According to r²SCAN, the Σ39 (752)[-111] symmetric tilt grain boundary in CsCl-type RuAl (remark: not checked against measurements) has a grain boundary energy per unit area of 1.676 J/m^2 and an interfacial excess volume per unit area of 0.28 angstrom.

According to HSE06, the rutile SnO₂ (101)[010] symmetric tilt grain boundary (remark: not checked against measurements) has a grain boundary energy per unit area of 0.140 J/m^2.

At the PBEsol level, the (31-43) twin boundary in hcp Ti (remark: the same calculation in r2SCAN missed its lab check; may depend on the cell's size; the boundary is a wide layer) shows a grain boundary energy per unit area of 0.671 J/m^2.

At the PBEsol level, the Σ55 (756)[11-2] symmetric tilt grain boundary in fcc Rh (remark: the same calculation in r2SCAN missed its lab check) shows a grain boundary energy per unit area of 1.341 J/m^2.

According to RPBE, the Σ19(532)[-111] symmetric tilt GB in bcc Mo (remark: the same calculation in r2SCAN missed its lab check) has a grain boundary energy per unit area of 1.597 J/m^2.

At the PBEsol level, the asymmetrical tilt boundary (0 1 -1)/(-4 5 -1) in face-centered cubic copper, tilt axis [111], misorientation 49.1° (remark: not checked against measurements) shows a grain boundary energy per unit area of 1 J/m^2.

According to r²SCAN, the Σ5 (310)[001] symmetric tilt grain boundary in bcc Fe (remark: this method missed its lab check; r2SCAN probably overstates its magnetism) has a grain boundary energy per unit area of 1.430 J/m^2 and a grain boundary excess volume per unit area of 0.35 angstrom.

According to PBEsol, the Σ67 (337)[1-10] symmetric tilt grain boundary in diamond-cubic Ge (remark: not checked against measurements; a lower structure may exist; may depend on the cell's size) has a grain boundary energy per unit area of 0.483 J/m^2.